DFT results

[vdW-DF3-opt1] VPd2Cu (space group P4/mmm): density of states within about 0.2 eV of the Fermi level = 0.853 states/eV per atom, mean Fermi velocity = 3.575 10⁵ m/s, shear modulus (Hill average) = 75.41 GPa, Young's modulus (Hill average) = 200.5 GPa, elastic constant C11 = 308.2 GPa, elastic constant C12 = 127.4 GPa
[BEEF-vdW] SrCaCd2 (space group Amm2), same cell size and shape as SrCaAg2: density of states within about 0.2 eV of the Fermi level = 0.896 states/eV per atom, mean Fermi velocity = 3.997 10⁵ m/s
[r2SCAN-L] MgRuPdIn (space group F-43m): density of states within about 0.2 eV of the Fermi level = 0.435 states/eV per atom, mean Fermi velocity = 5.413 10⁵ m/s
[r2SCAN+rVV10] HfFe5 (space group F-43m), at 7.5 GPa: density of states within about 0.2 eV of the Fermi level = 0.375 states/eV per atom, spin polarisation near the Fermi level = -31.21 %, largest spin moment on one atom = 3.012 μB
[HSEsol+SOC] BaAsF (space group Cmcm), biaxial ε∥ = +1%, (001) plane (remark: doubtful): density of states within about 0.2 eV of the Fermi level = 0.159 states/eV per atom
[r²SCAN] VAu (space group P4/nmm), same cell size and shape as TiAu: density of states within about 0.2 eV of the Fermi level = 0.694 states/eV per atom, mean Fermi velocity = 3.648 10⁵ m/s, spin polarisation near the Fermi level = 22.24 %, largest spin moment on one atom = 0.968 μB
[HSE] Nb4Ni (space group Fmmm), at a pressure of 12 GPa: density of states within about 0.2 eV of the Fermi level = 0.740 states/eV per atom
[r²SCAN] Ti2In (space group Cmcm): density of states within about 0.2 eV of the Fermi level = 0.858 states/eV per atom